Compound; Symmetry; Case; Theory; Remark; Result
titanium cobalt ruthenium silicide Ti2CoRuSi2; R3m; -; HSE06; -; average volume per atom 15.2 Å³/atom
magnesium dicarbide; P42/mnm; -0.75% biaxial strain in the (110) plane; rSCAN; doubtful; reciprocal of the direction-averaged inverse hole effective mass 1.420 m_0
Sr3Bi2S4Te2; R-3m; -; r2SCAN+D4; -; formation energy from the elements -1.53 eV atom⁻¹
sodium silver iodide NaAgI6; P-1; +0.75% biaxial strain in the (001) plane; LC-ωPBE; doubtful: it relaxed to a cell whose proportions differ from the given one's by over 8%; "theoretical direct band gap 5.469 eV; energy difference ΔE with respect to the unstrained lattice 0.191 meV/atom; ⟨σ∥⟩ (tension positive) 0.090 GPa"
Ba8LaYS10; P4; -; MACE-MPA-0 (machine-learned potential); without LO-TO splitting; ω_max(Γ) 206 cm^-1
B1 indium(III) phosphide; -; -1.5% biaxial strain in the (001) plane, other dimensions held; GFN1-xTB (tight binding); -; "energy difference ΔE with respect to the unstrained lattice 8.078 meV/atom; ⟨σ∥⟩ (tension positive) -4.647 GPa"
C10H4Sb2S2; P21/c; -; r2SCAN+D4; -; average volume per atom 15.0 Å³/atom
BaGaGeF; P4/nmm; -; HSE06; -; theoretical band gap 0.00 eV
lithium titanium tantalum oxide Li2Ti3TaO8; P4332; -; r2SCAN; -; "calculated density 5.091 g/cm^3; average nearest-neighbor distance 2.001 Å; lattice parameter a 8.474 Å; ⟨dNN⟩ (Ta site, 6-fold coordination) 2.023 Å"
Sc2Si4O11; P-1; -0.8% uniaxial strain along [100]; r2SCAN+D3(BJ); -; "lattice parameter a 5.246 Å; length of lattice vector b 5.297 Å; cell length c 9.840 Å; calculated density 2.596 g/cm^3; average nearest-neighbor distance 1.663 Å; minimum first-shell distance around Sc 1.816 Å"
CuInSi2O6; R3; +1% biaxial strain in the (0001) plane, other dimensions held; r2SCAN; -; theoretical direct band gap 0.718 eV
Ni2AuAgPb4; P2/m; -; r2SCAN; -; average volume per atom 21.8 Å³/atom
ZnGa2S2TeSe; P1; -; LAK; doubtful: it includes the strain energy of another functional's geometry; formation energy from the elements -0.79 eV atom⁻¹
C2H9N4O4P; Cc; -; mBEEF; doubtful: it includes the strain energy of another functional's geometry; formation energy from the elements -0.80 eV atom⁻¹
calcium tin fluoride Ca3SnF2; Cmcm; at 0.5 GPa; HSE06; -; "first-shell Sn bond distance (max.) 3.488 Å; relative change in volume ΔV/V0 -1.117 %"
strontium zinc indium germanide SrZn2InGe; I4mm; on the lattice of SrMg2InGe; r2SCAN+rVV10; -; DOS within ~0.2 eV of EF 0.216 states/eV per atom
Y2CoPt intermetallic; P4/mmm; -; PBEsol; -; "isotropic aggregate VP 4.181 km s⁻¹; S-wave velocity of the polycrystalline material 2.124 km s⁻¹; elastic Debye temperature θD 264.2 K"
Ru5RhAl6 intermetallic; Cmmm; -; PBEsol; -; theoretical band gap 0.00 eV
RuPt6Ni intermetallic; P4/mmm; -; SOGGA; -; formation energy from the elements -0.01 eV atom⁻¹
platinum thallium selenide PtTlSe; C2/m; -; PET-OMat-S (machine-learned potential); -; bulk modulus 18 GPa
PrAgAl3; I4mm; +0.75% biaxial strain in the (100) plane; PBEsol; -; average volume per atom 20.2 Å³/atom
Ni6ZnIn intermetallic; P-6m2; -; PBEsol; -; theoretical band gap 0.00 eV
cadmium manganese sulfide CdMnS2; Cm; -1% biaxial strain in the (100) plane; PBEsol; doubtful; conduction-band effective mass 0.27 m_0
Li2Ga2Se3Te; C2; on the lattice of Li2Ga2S3Te; PBEsol; -; "shear modulus (VRH average) 13.90 GPa; polycrystalline Young's modulus (Hill) 38.61 GPa; ν (Hill average) 0.389; isotropic aggregate VP 3.939 km s⁻¹; S-wave velocity of the polycrystalline material 1.677 km s⁻¹"
Ca4MgTe4S; Immm; -; HSE06; -; theoretical direct band gap 2.545 eV
Mn2FeGa intermetallic; P4/mmm; -; MS-B86bl; -; formation energy from the elements -0.12 eV atom⁻¹
W3SeS; Cmcm; -; BEEF-vdW; -; average volume per atom 18.2 Å³/atom
zirconium titanium nickel silicide ZrTiNi2Si2; P-4m2; -; WC; doubtful; reciprocal of the direction-averaged inverse hole effective mass 0.994 m_0
K2CdSnI6; R3; -; HSE06; -; formation energy from the elements -1.06 eV atom⁻¹
VMo3 intermetallic; Fm-3m; at 2.5 GPa; SG4; -; "spectral reflectance at 589 nm 61.13 %; refractive index at a wavelength of 589 nm 3.962; k at 589 nm 4.019; refractive index at a wavelength of 193 nm 0.774; k at 193 nm 3.132"
MoPd intermetallic; Pmma; -; OFR2; -; formation energy from the elements -0.02 eV atom⁻¹
strontium ruthenium iron sulfide Sr3RuFe2S9; P-3m1; -; r2SCAN; -; "DOS within ~0.4 eV of EF 0.539 states/eV per atom; spin polarization P close to the Fermi level -43.28 %; largest single-site spin moment (m_max) 3.371 Bohr magnetons"